Calculations on a surface Cu atom (bonded to 9 Cu, and to O of the adsorbate; 0.1 Å above the adsorbate-free surface's top heavy atom; one of 2 alike) beside intact adsorbed MoO2Cl2 on clean Cu(111) surface (coverage 1.14 per nm²) with RPBE ΔSCF on r2SCAN+rVV10 geometries (remark: its lab check passed, but had no case like this; partly dissociated, with a bond stretched by over 18%; at best metastable, as a reacted form is lower) yield a core-level Cu 2p3/2 binding energy (from the Fermi level, calibrated to one measured line) of 932.56 eV and a core-level Cu 2p3/2 binding-energy shift (relative to the substrate's own line) of -0.25 eV.